First-principles data

HSE06 gives a substitutional zinc impurity at the germanium site in zinc-blende GeSi (F-43m) (ordered host, defect in charge state -2) a distance from Zn to Si (the 4 nearest Si) of 2.34 Å and a stretching force constant between Zn and Si (the 4 nearest Si) of 6.5 eV/Å².